According to DD-PBE0 on HSE06 geometries, interstitial Si in beta-Si3N4 (P63/m) (charge -1, spin 1/2, about Cs symmetry) has an integrated spin density summed over all N sites of 0.29 electrons and an integrated spin density summed over all Si sites of 0.71 electrons. According to PBEsol on HSE06 geometries, a vacancy of Si in Si2N2O (Cmc21) (charge -1, spin 1/2, about C1 symmetry) (remark: this charge is never the stable one) has an integrated spin density summed over all N sites of 0.85 electrons, an integrated spin density summed over all O sites of 0.13 electrons and an integrated spin density summed over all Si sites of 0.02 electrons. At the DFT-HSE06 level, the N_{O} defect in rutile O2Sn (P42/mnm) (q = +2, S = 1/2, approximately C1 symmetry) (remark: this charge is never the stable one) shows an integrated spin density summed over all N sites of 0.80 electrons, an integrated spin density summed over all O sites of 0.20 electrons and an integrated spin density summed over all Sn sites of 0.01 electrons. At the PBEsol on HSE06 geometries level, the N_{i} defect in alpha-quartz O2Si (P3221) (q = 0, S = 1/2, approximately C1 symmetry) shows an integrated spin density summed over all N sites of 0.37 electrons, an integrated spin density summed over all O sites of 0.60 electrons and an integrated spin density summed over all Si sites of 0.03 electrons.